First-principles data

DFT (PBEsol) predicts that 3R-AgInO2 (sheared by +2.4% between the [11-20] and [0001] axes) (remark: doubtful: the gap is so narrow that the bands may be inverted) has a hole mass (harmonic mean over directions) of 1.129 m_e.

DFT (LDA) predicts that GaAl4PAs4 (space group #160) has a hole mass (harmonic mean over directions) of 0.221 m_e.

TASK gives YLuAl2O6 (space group P-3m1) (+2% uniaxial strain along [1-100], other dimensions held) a hole mass (harmonic mean over directions) of 1.409 m_e.

DFT (r2SCAN) gives PbCd2ZnSe4 (space group #1) a hole mass (harmonic mean over directions) of 0.596 m_e and an energy relative to the Pm order with 62% unlike pairs of -9.230 meV/atom.

HLE16 predicts that Al7N2P3As2 (space group R3m) (remark: doubtful: the gap is so narrow that the bands may be inverted) has a hole mass (harmonic mean over directions) of 0.360 m_e.

rSCAN gives CsKGe2As2 (space group P3m1) a hole mass (harmonic mean over directions) of 0.276 m_e.

DFT (PBEsol) predicts that Li2InBS4 (space group #39) (remark: doubtful) has a hole mass (harmonic mean over directions) of 0.938 m_e.

r2SCAN+D3(BJ)-ATM predicts that C8H12O4 (space group #2) (external pressure of 2 GPa) (remark: doubtful) has a hole mass (harmonic mean over directions) of 2.186 m_e.